DFT (r2SCAN) gives tetragonal Fe5GaIn2 in P4/mmm (under 15 GPa) a net magnetization of 1.5 μ_B/atom.